- Si (Fd-3m, no. 227), Ta_Si at the 90° Shockley partial, Burgers vector 1/6⟨112⟩, line along ⟨110⟩, glide plane (111), core structure: glide set, with the double-period reconstruction, one defect per 15.4 Å of line: DFT-r2SCAN distance from Ta to its nearest atom (in the bulk, charge 0) 2.50 Å, Löwdin charge of Ta (in the bulk, charge 0) 0.65 e, Hirshfeld moment of Ta (in the bulk, charge 0) 0.65 μB, relaxation volume (in the bulk, charge 0) 9.9 Å³
- W (Im-3m, no. 229), Ta_W at a ⟨100⟩-type edge dislocation, b = ⟨100⟩, line direction ⟨011⟩, slip plane (011), defect spacing of 8.9 Å along the line: DFT-PBEsol distance from Ta to its nearest atom (at the core) 2.82 Å, Löwdin charge of Ta (at the core) 0.13 e, distance of its best site from the core's centre 3.2 Å, excess Voronoi volume of its best site in the clean core 18.6 %